We ran r²SCAN on La4ScN4 in I4/m (remark: the magnetic order is undecided) and found that its magnetic moment per atom is 0.06 μB/atom.
When AgCd2AlS4 in I-42m is calculated with HSE06, the average volume per atom is 23.4 Å³/atom.
When interstitial fluorine in Ni2B in I4/mcm is calculated with r²SCAN, the binding energy (BE) of one additional F atom is -2.78 eV, the relaxation volume of one F interstitial is 15.3 Å3 and the change in total magnetization of the cell upon insertion of one F atom is 0.00 Bohr magnetons.
When BiInS in C2/m is calculated with r²SCAN, the splitting between the top two valence bands at the VBM is 0.37 eV.
We ran r²SCAN on Sc5Si3 in P6_3/mcm and found that its elongation of the equilibrium crystal shape is 1, its flatness of the crystal's equilibrium form is 1.237, its percentage of total facet area from the dominant form in the equilibrium morphology is 27 %, its weighted surface energy γ̄ (Wulff shape) is 1.56 J/m^2, its 5 nm particle formation energy is -0.572 eV atom⁻¹ and its sphericity of the Wulff shape is 0.97.
We ran band alignment in G0W0 (on r²SCAN's bands) on a (110) slab of brownmillerite Ba2In2O5 (remark: about 1.6 eV more on a face of like energy) and found that its G₀W₀ ionisation potential (IP) is 4.90 eV and its one-shot GW electron affinity at the most stable facet is 2.31 eV.
We ran r²SCAN+D4 on a (01-15) slab of Y3N2 in R-3m and found that its E_vac − EF is 2.56 eV.
We ran r²SCAN+rVV10 on In2SbAs in I-42d and found that its enthalpy of formation is -0.27 eV atom⁻¹.
When LaBi3Se6 in P2_1/m is calculated with HSE06, the calculated minimum vertical gap between the valence and conduction bands is 1.61 eV.
When PdHf14ZrO32 in P1 is calculated with r²SCAN, the G is 101 GPa and the E-modulus is 262 GPa.
When LaMg4Cu2 in P42/mnm is calculated with r²SCAN, the G is 24 GPa and the E-modulus is 63 GPa.
When ZrGe in Pnma is calculated with r²SCAN, the G is 76 GPa and the E-modulus is 191 GPa.
We ran DD-r²SCANH with spin-orbit coupling on ordered PtSe0.25S0.75 in P-4m2 and found that its calculated band-gap energy is 1.06 eV.
We ran r²SCAN on Hf7Te in Fm-3m and found that its average volume per atom is 21.8 Å³/atom.
We ran r²SCAN+U on CaMo2O4 in Fd-3m and found that its mass density is 5.15 g/cm3 and its E_hull (compound itself excluded from the hull) is 34 meV atom⁻¹.
When the (22-1) surface of Ca7Sc16VSe32 in C2/m is calculated with r²SCAN (remark: may be polar), the surface energy is 0.53 J/m^2.
When K2MgWO2(PO4)2 in P1 is calculated with HSE06, the calculated band-gap energy is 4.76 eV.
We ran r²SCAN (on a learned potential's structures, which DFT didn't relax again where its forces were small, with any size correction from that potential's own relaxations) on AlGeO3 in P-31m (ion: Li, by: interstitial, directions: 1) and found that its diffusion barrier of interstitial lithium along the most favourable path is 0.395 eV.
We ran HSE06 on PbErCuSe3 in Pnma (remark: without spin-orbit coupling) and found that its valence band complexity factor Nv*K* from HSE06 is 2.9, its HSE06 hole effective mass along the lightest direction is 0.59 m_0, its mh* in the heaviest direction (HSE06) is 1.69 m_0, its smallest HSE06-calculated vertical energy distance from the hole band to the next band near the VB edge is 0.00 eV, its assured hole Fermi surface complexity factor (HSE06) is 2.9 and its assured m*_DOS,h (HSE06) is 2.00 m_0.
When CuV2Te4 in Fd-3m is calculated with r²SCAN+rVV10, the magnetic moment per atom is 0.52 μB/atom.
We ran RPA, on RPBE's structures on a (0001) slab of Rh3Sb2 in P-6m2 (sites: 2) and found that its E_ads^RPA(CO) is -2.32 eV.
We ran r²SCAN+rVV10 on the (101) surface of defect chalcopyrite CdGa2Se4 in I-4 and found that its surface energy is 0.59 J/m^2.
When Ca2Zr7O16 in R-3 is calculated with r²SCAN, the weighted surface energy γ̄ (Wulff shape) is 1.01 J/m^2, the percentage of total facet area from the dominant form in the equilibrium morphology is 84 %, the flatness of the crystal's equilibrium form is 1, the elongation of the equilibrium crystal shape is 1.25, the sphericity of the Wulff shape is 0.837 and the 5 nm particle formation energy is -3.575 eV atom⁻¹.
When Al(SO4)(OH) in C2/c is calculated with HSE06, the calculated minimum vertical gap between the valence and conduction bands is 8.24 eV.